Simulation summary

amorphous Si₀.₅₄Zr₀.₄Al₀.₀₆O₁.₉₇ / r2SCAN with HSE06's shift (remark: a learned potential made the glass) / calculated optical band gap (Tauc): 5.50 eV / refractive index n at λ = 633 nm: 1.758
amorphous Ta₀.₆₆Hf₀.₁₈Sr₀.₁₁Lu₀.₀₅O₂.₁₉₅ / r2SCAN with HSE06's shift (remark: a learned potential made the glass) / calculated optical band gap (Tauc): 4.81 eV / refractive index n at λ = 633 nm: 2.048
amorphous Si24Ga17Se59 / r2SCAN with HSE06's shift (remark: a learned potential made the glass; this method failed a lab check: Tauc gap, between like materials) / calculated optical band gap (Tauc): 2.14 eV
amorphous Si₀.₇₃Li₀.₂₂Zn₀.₀₅O₁.₆₂ / r2SCAN with HSE06's shift (remark: a learned potential made the glass) / calculated optical band gap (Tauc): 5.96 eV / refractive index n at λ = 633 nm: 1.502
amorphous Ta₀.₇₁Ti₀.₂₁Ge₀.₀₈O₂.₃₅₅ / r2SCAN with HSE06's shift (remark: a learned potential made the glass) / calculated optical band gap (Tauc): 4.46 eV / refractive index n at λ = 633 nm: 2.121
amorphous Hf₀.₅₂Zr₀.₃₃Y₀.₁₅O₁.₉₂₅ / r2SCAN with HSE06's shift (remark: a learned potential made the glass) / calculated optical band gap (Tauc): 5.23 eV / refractive index n at λ = 633 nm: 2.098
amorphous As₂₀Ge₉Se₄₀Te₃₁ / r2SCAN with HSE06's shift (remark: a learned potential made the glass; this method failed a lab check: Tauc gap, between like materials) / calculated optical band gap (Tauc): 1.10 eV
amorphous Ge30Sb25Te45 / r2SCAN with HSE06's shift (remark: a learned potential made the glass; this method failed a lab check: Tauc gap, between like materials) / calculated optical band gap (Tauc): 0.472 eV